{"formula": "CuSnO2", "sg": "P4mm", "xc": "PBE+D3(BJ)", "V/N [Å³/atom]": 15.4}
{"formula": "D019 Ti3Sn", "xc": "LDA", "V/N [Å³/atom]": 16.9}